Computed values

Within HSE06 hybrid DFT, an O vacancy with added N near the interface of amorphous HfO2 on amorphous In3GaZn2O8 (2.9 Å into the amorphous In3GaZn2O8 from interface 1) (remark: one site in one model; a metastable level; the glass itself may hold the carrier; this method missed its lab check) is found to have an ε(+2/+1) − E_VBM, a-In3GaZn2O8 of 1.63 eV and an ε(+1/0) − E_VBM, a-In3GaZn2O8 of 1.73 eV.

Within HISS, V_O defect in the interface region of a-Al2O3 on a-In3GaZn2O8 (a-In3GaZn2O8 side, 3.9 Å from interface 1, local coordination 1 Ga + 2 In + 1 Zn) (remark: one site in one model; one charge is only metastable; the glass itself may hold the carrier; the defect moves or rebonds away from this site; not converged with the cell's size; a lower structure may be missing; the same calculation in HSE06 missed its lab check) is found to have an ε(+2/0) − E_VBM, a-In3GaZn2O8 of 3.33 eV.